Computed values

At the r2SCAN with HSE06 band edges level, Ga-site Pt in luzonite Ga₃AlAs₄ (space group P4̄3m) (chemically ordered alloy) shows a lowest thermodynamically stable charge state of -2 e.